Calculated properties

According to r²SCAN+U, a (110)-oriented orthorhombic Li3FeO3 surface [Pnma, no. 62] has a surface energy of 1.00 J/m2.
At the DFT (r2SCAN) level, a (0001)-oriented hexagonal Laves phase ZrAl2 surface shows a surface energy of 1.67 J/m2.
According to DFT (r2SCAN), a (10-11)-oriented trigonal V2Ru3In surface [P-3m1, no. 164] has a surface energy of 1.98 J/m2.
According to DFT (r2SCAN), a (102)-oriented orthorhombic ReGe2 surface [Pnma, no. 62] has a surface energy of 1.20 J/m2.
According to r²SCAN+rVV10, the (211) surface of Zr3Si2 [P4/mbm] has a surface energy of 2.20 J/m2.
At the DFT (r2SCAN) level, a (10-11)-oriented CaCu5-type ThNi5 surface shows a surface energy of 2.19 J/m2.
According to DFT (r2SCAN), a (001)-oriented orthorhombic Sc6MnRu5 surface [Immm, no. 71] has a surface energy of 1.89 J/m2.
According to DFT (r2SCAN), a (103)-oriented tetragonal Co2Pt3 surface [I4/mmm, no. 139] has a surface energy of 1.98 J/m2.